First-principles data

An O monovacancy (V(O)) in orthorhombic BaSi2O2N2 [Pbcn, No. 60] (under the most favorable growth conditions for the defect) was studied in r2SCAN with HSE06 band edges (remark: further charges may be stable), where its formation energy with Fermi level at valence band top (charge +2) equals -3.60 eV, its formation energy with Fermi level at valence band top (charge +1) equals -1.54 eV and its formation energy with Fermi level at valence band top (charge 0) equals 0.91 eV.